Calculated properties

At the DFT-HSE06 level, extra N atom at an interstitial site near the amorphous SiO2/amorphous InGaZnO4 interface (1.8 Å into the amorphous InGaZnO4 from interface 2, bonded to 1 Ga + 2 O at charge +3, bonded to 1 In + 1 O + 1 Si + 1 Zn at charge -1) (remark: one site in one model; one charge is only metastable; the glass itself may hold the carrier; includes a wider rearrangement of the stack; its depth differs with its charge; this method missed its lab check) shows a transition level above valence band of amorphous InGaZnO4 (0/-1) of 3.17 eV, a transition level below conduction band of amorphous InGaZnO4 (0/-1) of -0.55 eV, a transition level above valence band of amorphous SiO2 (0/-1) of 4.33 eV and a transition level below conduction band of amorphous SiO2 (0/-1) of 3.14 eV.